Simulation summary

a zero-bias junction of FE HfO2(001) (Pca2_1) with Ti-terminated TiN(111) on both sides (8 cation planes thick, rock-salt TiN strained to fit the film, abrupt single-domain model, polarization counted from cubic fluorite, with 1/2 O removed and 1/2 N added for each outermost cation at its top interface, polarized away from the top interface, planes counted from the interface that the polarization points away from) was studied in r²SCAN+rVV10 (remark: not checked against measurements), where its density of states at the Fermi level in cation plane 7 equals 0.017 per eV per cation and its density of states at the Fermi level in cation plane 8 equals 0.30 per eV per cation.